Simulation summary

LAK + Landauer transport run on B-doped Σ9 (221)[1-10] symmetric tilt grain boundary in fcc Cu, at interstitial sites, 2.61 atoms nm⁻² of solute (remark: the same calculation in r2SCAN missed its lab check on pure metals' clean boundaries; may not be converged) finished: additional specific resistance due to the solute = 0.018 fΩ m², area-normalized resistance = 0.273 fΩ m², ⟨R⟩, average electron reflection probability = 23.7 %, Landauer conductance per unit area = 0.8682 ×10¹⁵ S/m²
ωB97M-V//PBE0-D3(BJ) run on gas-phase reaction CH2CCO → CH2C + CO (remark: not checked against measurements) finished: enthalpy of reaction at 298 K = 160.9 kJ mol⁻¹